Computed values

[DFT-r2SCAN] Ca3Ge4 (space group P63/m, #176): electron effective mass in the ab plane = 2.1 mₑ, conduction-band effective mass along c = 0.72 mₑ
[r²SCAN+rVV10] Co(NH3)3(CN)3 (space group R-3, #148): conduction-band effective mass along c = 37 mₑ
[r²SCAN+rVV10] CdTl2Br3F (space group Immm, #71): electron mass parallel to the a-axis = 0.28 mₑ, electron effective mass m_e* along the b direction = 0.34 mₑ, conduction-band effective mass along c = 22 mₑ
[r²SCAN+rVV10] C22H24N2O8 (space group P-1, #2): electron mass parallel to the a-axis = 2.0 mₑ
[r²SCAN+rVV10] NiGeSe3 (space group C2/m): electron effective mass m_e* along the b direction = 0.40 mₑ, effective electron mass at 14° to the ab-plane normal = 0.44 mₑ, electron effective mass at 14° from the a axis = 1.7 mₑ
[r²SCAN+U] VPbF6 (space group P-1, #2): electron m* at 17° relative to [011] = 8.4 mₑ, electron m* at 25° relative to [110] = 11 mₑ, conduction-band effective mass 21° off the bc-plane normal = 21 mₑ
[DFT-r2SCAN] hexagonal terbium sesquioxide: electron effective mass in the ab plane = 0.74 mₑ, conduction-band effective mass along c = 1.0 mₑ
[r²SCAN+rVV10] K5CoO2Te (space group P4/mmm): electron effective mass in the ab plane = 0.83 mₑ, conduction-band effective mass along c = 1.1 mₑ
[r²SCAN+rVV10] Tl2InAlSe4 (space group C2): effective electron mass at 6° to the ab-plane normal = 0.21 mₑ, electron effective mass at 6° from the a axis = 1.6 mₑ, electron effective mass m_e* along the b direction = 1.9 mₑ
[r²SCAN+rVV10] PN4H8Cl (space group Pbcn, #60): electron effective mass m_e* along the b direction = 0.47 mₑ, electron mass parallel to the a-axis = 0.49 mₑ, conduction-band effective mass along c = 0.50 mₑ
[r²SCAN+rVV10] α-Bi2O5Se (space group Aem2, #39): conduction-band effective mass along c = 0.46 mₑ, electron mass parallel to the a-axis = 1.0 mₑ, electron effective mass m_e* along the b direction = 2.2 mₑ
[r²SCAN+rVV10] Fe3Ba4Se10 (space group P21/c, #14): electron effective mass at 2° from the a axis = 4.4 mₑ, electron effective mass m_e* along the b direction = 5.2 mₑ, effective electron mass at 2° to the ab-plane normal = 26 mₑ
[r²SCAN+rVV10] Cu4ZrTe4 (space group I-42m): electron effective mass in the ab plane = 0.79 mₑ, conduction-band effective mass along c = 0.87 mₑ
[DFT-r2SCAN] MnBaS3 (space group C2/c, #15): effective electron mass at 9° to the ab-plane normal = 0.62 mₑ, electron effective mass m_e* along the b direction = 1.7 mₑ, electron effective mass at 9° from the a axis = 2.3 mₑ
[r²SCAN+rVV10] CuSr2Cl6 (space group P21/c, #14): electron effective mass at 7° from the c axis = 9.6 mₑ, electron effective mass m_e* along the b direction = 27 mₑ, conduction-band effective mass 7° off the bc-plane normal = 35 mₑ
[r²SCAN+rVV10] K3Na3MgCl8 (space group R-3m): electron effective mass in the ab plane = 0.47 mₑ, conduction-band effective mass along c = 0.45 mₑ